DFT results

| Crystal | Symmetry | Case | Method | Remark | Result |
|---|---|---|---|---|---|
| 4H-CSi | - | substitutional palladium impurity at the silicon site, 4H polytype, hexagonal (h) Si site, charge -1, 3 unpaired electrons, no free-carrier scattering, averaged over directions | HSE06 (partly with r²SCAN force constants) + T-matrix and Boltzmann transport | the same calculation in r2SCAN missed its lab check on dopants that give free carriers; the defect's scattering is probably a little low; leaves out scattering by the defect's spin or reorientation; rough, as it's largely extrapolated to long waves; from a small supercell, whose images affect the defect strongly | 300 K lattice thermal conductivity at a defect density of 1E21 cm-3 57.7 W/(m K) |
| wurtzite GaN | P63mc | interstitial B, charge +3, no free-carrier scattering, 1e20 defects/cm³ | HSE06 (partly with r²SCAN force constants) + T-matrix and Boltzmann transport | the same calculation in r2SCAN missed its lab check on dopants that give free carriers; the defect's scattering is probably a little low; from a small supercell, whose images affect the defect strongly | 300 K lattice thermal conductivity k⊥c 68.3 W/(m K); κph(300 K) along c 70.5 W/(m K) |